PBE0-D3(BJ) predicts that the gas-phase reaction NbF5(PMe3) → NbF5 + PMe3 has a d_reactant(Nb-P), leaving ligand of 2.713 angstrom, a Σ(Wiberg-Mayer bond orders) to the leaving ligand of 0.44, a relaxed stretching force constant of the bond being broken of 95 N/m, a q_Bader(LG), reactant (LG = leaving group) of 0.24 e and an electronic dissociation energy to frozen fragments of 168 kJ mol⁻¹.